Computed values

PBEsol gives TiPSe [Immm] an electronic DOS in a window of about ±0.2 eV centered on the Fermi energy of 0.142 states/eV per atom, an arithmetic mean of the Voigt and Reuss shear moduli of 93.57 GPa, an E$_{Hill}$ of 224.7 GPa, a ν$_{VRH}$ of 0.201, a polycrystalline longitudinal sound velocity of 6.775 km/s and a shear sound speed (polycrystalline) of 4.145 km/s.
r2SCAN predicts that Cs2SeI4 [I4/mmm] (+2.4% biaxial strain in the (001) plane) has a static k value of 6.7.
r2SCAN gives YCrF$_{6}$ [R-3, #148] (under biaxial strain of -1.5% in the (0001) plane) a magnetic moment of 0.38 μ_B/atom.
rVV10 predicts that Na$_{2}$AcYTe$_{3}$S [Pm, #6] (remark: doubtful: it includes the strain energy of another functional's geometry) has a formation enthalpy of -1.45 eV per atom.